Computed values

Hf2MnCo2Al5 [P4/mbm]
functional: r²SCAN
Al 3p orbital occupancy per atom: 2.4
normalized first moment of the occupied Al 3p projected density of states about EF: -3.69 eV

Na2Sb5O3(SCN)2F9 [P-1]
functional: r²SCAN+rVV10
O 2p orbital occupancy per atom: 5.0
centre of gravity of the occupied O 2p states with respect to the top of the valence band: -3.76 eV
N 2p orbital occupancy per atom: 3.8
centre of gravity of the occupied N 2p states with respect to the top of the valence band: -3.69 eV
S 3p orbital occupancy per atom: 4.2
centre of gravity of the occupied S 3p states with respect to the top of the valence band: -2.21 eV

Ti6Mn5Ga [Immm]
functional: r²SCAN
Ti 3d orbital occupancy per atom: 2.9
normalized first moment of the occupied Ti 3d projected density of states about EF: -1.71 eV
Mn 3d orbital occupancy per atom: 5.9
normalized first moment of the occupied Mn 3d projected density of states about EF: -2.03 eV
Ga 4s orbital occupancy per atom: 1.3
normalized first moment of the occupied Ga 4s projected density of states about EF: -7.01 eV

W2MoTe2S4 [P-6m2]
functional: r²SCAN+rVV10
W 5d orbital occupancy per atom: 4.9
centre of gravity of the occupied W 5d states with respect to the top of the valence band: -4.58 eV
Mo 4d orbital occupancy per atom: 5.5
centre of gravity of the occupied Mo 4d states with respect to the top of the valence band: -2.61 eV
Te 5s orbital occupancy per atom: 1.8
centre of gravity of the occupied Te 5s states with respect to the top of the valence band: -11.67 eV

Zr4W2Al3C3 [C2/c]
functional: r²SCAN
C 2p orbital occupancy per atom: 3.2
normalized first moment of the occupied C 2p projected density of states about EF: -4.38 eV

Ba3Hf2O7 [I4/mmm]
functional: r²SCAN
Ba 5p orbital occupancy per atom: 5.9
centre of gravity of the occupied Ba 5p states with respect to the top of the valence band: -10.59 eV
Hf 5d orbital occupancy per atom: 1.8
centre of gravity of the occupied Hf 5d states with respect to the top of the valence band: -2.62 eV
O 2p orbital occupancy per atom: 5.2
centre of gravity of the occupied O 2p states with respect to the top of the valence band: -1.52 eV

AcCmN2 [R-3m]
functional: r²SCAN
Ac 6d orbital occupancy per atom: 1.4
normalized first moment of the occupied Ac 6d projected density of states about EF: -2.12 eV
Ac 5f orbital occupancy per atom: 0.4
normalized first moment of the occupied Ac 5f projected density of states about EF: -2.36 eV
Cm 6d PDOS per atom integrated over occupied states: 1.4
centre of gravity of the filled curium 6d states with respect to the Fermi energy: -2.11 eV

MgPt6Zn5 [Immm]
functional: r²SCAN
Pt 5d orbital occupancy per atom: 9.3
normalized first moment of the occupied Pt 5d projected density of states about EF: -3.36 eV
Zn 3d orbital occupancy per atom: 10
normalized first moment of the occupied Zn 3d projected density of states about EF: -7.38 eV

LuSn2 [Cmcm]
functional: r²SCAN
Sn 5p orbital occupancy per atom: 2.6
normalized first moment of the occupied Sn 5p projected density of states about EF: -2.84 eV

Co10GeB3 [Fm-3m]
functional: r²SCAN
B 2p orbital occupancy per atom: 2.8
normalized first moment of the occupied B 2p projected density of states about EF: -4.67 eV

α-UO2(OH)2
functional: r²SCAN+rVV10
U 6d orbital occupancy per atom: 1.7
centre of gravity of the occupied U 6d states with respect to the top of the valence band: -3.38 eV
U 5f orbital occupancy per atom: 2.6
centre of gravity of the occupied U 5f states with respect to the top of the valence band: -1.87 eV
O 2p orbital occupancy per atom: 4.6
centre of gravity of the occupied O 2p states with respect to the top of the valence band: -2.73 eV

Sr4CaFe2O6S2 [P-4m2]
functional: r²SCAN
Fe 3d orbital occupancy per atom: 5.9
centre of gravity of the occupied Fe 3d states with respect to the top of the valence band: -3.92 eV
O 2p orbital occupancy per atom: 5.3
centre of gravity of the occupied O 2p states with respect to the top of the valence band: -2.78 eV
S 3p orbital occupancy per atom: 5.4
centre of gravity of the occupied S 3p states with respect to the top of the valence band: -1.64 eV